Computed values

Formula & Space group & System & Method & Calculated E$_g$^dir [eV] \\
\hline
AsBaFMg & P4/nmm & - & vdW-DF-cx & 1.728 \\
Al$_2$LuO$_6$Y & P4/mmm & under an applied pressure of 6 GPa & AM05 & 3.593 \\